Computed values

amorphous Al2O3 with 7.2 OH per nm², reaction nPrCOOH → C4H7O2* + H* (nPrCOOH = butanoic acid), 1.11 nm² cell, gas at 10 Pa; transition-state theory on HSE06-D3(BJ)//r²SCAN+rVV10 (remark: r2SCAN+rVV10 missed its lab check on sticking probabilities; one patch of a glass that a learned potential made; other bonds change too; the product can fall back, so it assumes a further step that takes 1 s; the slab has a lower form); log10(r_net / s⁻¹) per site at 150 °C, competing reactions neglected 1.6; log10(r_net / s⁻¹) per site at 250 °C, competing reactions neglected 0.6; log10(r_net / s⁻¹) per site at 350 °C, competing reactions neglected -1.7; log10(r_net / s⁻¹) per site at 450 °C, competing reactions neglected -3.5
Cu2O(100) with 5.6 bridging OH per nm² (a model of copper's native oxide), reaction O-H* + HfCp2Cl2 → O-Hf(C5H5)Cl2* + CpH (HfCp2Cl2 = dichlorobis(cyclopentadienyl)hafnium), 1.43 nm² cell, gas at 10 Pa; transition-state theory on rev-vdW-DF2//r²SCAN+rVV10 (remark: this method missed its lab check on sticking probabilities; with estimated vibrations); log10(r_net / s⁻¹) per site at 150 °C, competing reactions neglected -5.5; log10(r_net / s⁻¹) per site at 250 °C, competing reactions neglected -4.9; log10(r_net / s⁻¹) per site at 350 °C, competing reactions neglected -4.4; log10(r_net / s⁻¹) per site at 450 °C, competing reactions neglected -4.0
amorphous SiO2 with 4.1 OH/nm², reaction [C5H9O2]* + HfCp(NMe2)3 → NMe2* + [C5H9O2]Hf(C5H5)(NMe2)2 (HfCp(NMe2)3 = (cyclopentadienyl)tris(dimethylamido)hafnium) at a full inhibitor layer of pivalic acid (bound by tBuCOOH + OH* → C5H9O2* + H2O; 2.8 per nm²), in-plane cell area 1.45 nm², pressure of the gas 10 Pa; transition-state theory on HSE06-D3(BJ)//r²SCAN+rVV10 (remark: not checked against measurements; a spectator ligand has slipped on or left its metal; one patch of a glass that a learned potential made; the slab has a lower form; with estimated vibrations); log10(r_net / s⁻¹) per site at 150 °C, competing reactions neglected -28.0; log10(r_net / s⁻¹) per site at 250 °C, competing reactions neglected -23.8; log10(r_net / s⁻¹) per site at 350 °C, competing reactions neglected -21.0
amorphous HfO2 with 6.7 OH/nm², reaction [C5H9O2]* + HfCp(NMe2)3 → NMe2* + [C5H9O2]Hf(C5H5)(NMe2)2* (HfCp(NMe2)3 = (cyclopentadienyl)tris(dimethylamido)hafnium) at a full inhibitor layer of pivalic acid (bound by tBuCOOH + OH* → C5H9O2* + H2O; 3.3 per nm²), in-plane cell area 1.19 nm², pressure of the gas 10 Pa; transition-state theory on r²SCAN+rVV10 (remark: not checked against measurements; from a constrained structure, not a true saddle; one patch of a glass that a learned potential made; the final products' energy is unknown; with estimated vibrations); log10(r_net / s⁻¹) per site at 150 °C, competing reactions neglected -33.3; log10(r_net / s⁻¹) per site at 250 °C, competing reactions neglected -28.3; log10(r_net / s⁻¹) per site at 350 °C, competing reactions neglected -24.9
pristine W(110), reaction [CH3S]* + HfCp(NMe2)3 → NMe2* + [CH3S]Hf(C5H5)(NMe2)2 (HfCp(NMe2)3 = (cyclopentadienyl)tris(dimethylamido)hafnium) at a full inhibitor layer of methanethiol (bound by MeSH → CH3S* + ½ H2; 8.1 per nm²), less one molecule per cell,, in-plane cell area 1.48 nm², pressure of the gas 10 Pa; transition-state theory on r²SCAN+rVV10 (remark: not checked against measurements; from a constrained structure, not a true saddle; the final products' energy is unknown; the reference layer relaxed to a lower form; with estimated vibrations); log10(r_net / s⁻¹) per site at 150 °C, competing reactions neglected -59.8; log10(r_net / s⁻¹) per site at 250 °C, competing reactions neglected -49.8; log10(r_net / s⁻¹) per site at 350 °C, competing reactions neglected -42.9
pristine Mo(110), reaction [C4H9S]* + Mo(C6H6)2 → [C4H9S]Mo(C6H6)* + C6H6 at a full inhibitor layer of butanethiol (bound by BuSH → C4H9S* + ½ H2; 5.9 per nm²), less one molecule per cell,, in-plane cell area 1.54 nm², pressure of the gas 10 Pa; transition-state theory on r²SCAN+rVV10 (remark: not checked against measurements; a structure isn't fully relaxed; from a constrained structure, not a true saddle; its electronic state is in doubt; the final products' energy is unknown; with estimated vibrations); log10(r_net / s⁻¹) per site at 150 °C, competing reactions neglected -56.5; log10(r_net / s⁻¹) per site at 250 °C, competing reactions neglected -45.9; log10(r_net / s⁻¹) per site at 350 °C, competing reactions neglected -38.6
NH2/NH-terminated amorphous Si3N4 (4.3 NH2/nm², 4.3 NH/nm²), reaction Mo(CO)6 → Mo(CO)5* + CO at a full inhibitor layer of acetylacetone (enol) (bound by Hacac + NH2* → C5H7O2* + NH3; 3.4 per nm²), in-plane cell area 1.16 nm², pressure of the gas 10 Pa; transition-state theory on HSE06-D3(BJ)//r²SCAN+rVV10 (remark: not checked against measurements; from a constrained structure, not a true saddle; its edge-sharing tetrahedra may be unusually reactive; one patch of a glass that a learned potential made; the final products' energy is unknown; the slab has a lower form; with estimated vibrations); log10(r_net / s⁻¹) per site at 150 °C, competing reactions neglected -70.5; log10(r_net / s⁻¹) per site at 250 °C, competing reactions neglected -57.1; log10(r_net / s⁻¹) per site at 350 °C, competing reactions neglected -47.9
bare TiN(100) slab, reaction Mo(MeCp)(CO)2(NO) → O* + C8H7MoNO2* (Mo(MeCp)(CO)2(NO) = dicarbonyl(methylcyclopentadienyl)(nitrosyl)molybdenum) at a full inhibitor layer of acetylacetone (enol) (bound by Hacac → C5H7O2* + ½ H2; 3.4 per nm²), in-plane cell area 1.78 nm², pressure of the gas 10 Pa; transition-state theory on r²SCAN+rVV10 (remark: not checked against measurements; a product has no bond to the surface, and might desorb; its electronic state is in doubt; with estimated vibrations); log10(r_net / s⁻¹) per site at 150 °C, competing reactions neglected -18.5; log10(r_net / s⁻¹) per site at 250 °C, competing reactions neglected -15.7; log10(r_net / s⁻¹) per site at 350 °C, competing reactions neglected -13.7